Calculated properties

[HSE06] amorphous Si–N–O (40 at.% Si, 40 at.% N and 20 at.% O), P substituting for O (P_{O}), site average (remark: this method missed its lab check in oxides; a learned potential made the glass): vertical defect level above E_v, charge state +1 to 0 = 3.95 eV, +1 → 0 charge transition level below the conduction band bottom, atoms fixed in the relaxed structure of charge state +1 = 0.74 eV, vertical defect level above E_v, charge state 0 to -1 = 3.22 eV, 0 → -1 charge transition level below the conduction band bottom, atoms fixed in the relaxed structure of charge state 0 = 1.46 eV, vertical defect level above E_v, charge state -1 to 0 = 1.22 eV, -1 → 0 charge transition level below the conduction band bottom, atoms fixed in the relaxed structure of charge state -1 = 3.48 eV
[HSE06] amorphous Hf–O (33.3 at.% Hf and 66.7 at.% O), interstitial Ag atom (Ag_{i}), site average (remark: this method missed its lab check; a learned potential made the glass): vertical defect level above E_v, charge state 0 to -1 = 5.14 eV, 0 → -1 charge transition level below the conduction band bottom, atoms fixed in the relaxed structure of charge state 0 = 0.48 eV, vertical defect level above E_v, charge state -1 to 0 = 2.84 eV, -1 → 0 charge transition level below the conduction band bottom, atoms fixed in the relaxed structure of charge state -1 = 2.77 eV
[HSE06] amorphous Ga–O (40 at.% Ga and 60 at.% O), Ge substituting for Ga (Ge_{Ga}), site average (remark: this method missed its lab check; a learned potential made the glass): vertical defect level above E_v, charge state 0 to +1 = 1.97 eV, 0 → +1 charge transition level below the conduction band bottom, atoms fixed in the relaxed structure of charge state 0 = 1.78 eV, vertical defect level above E_v, charge state -1 to 0 = 1.52 eV, -1 → 0 charge transition level below the conduction band bottom, atoms fixed in the relaxed structure of charge state -1 = 2.23 eV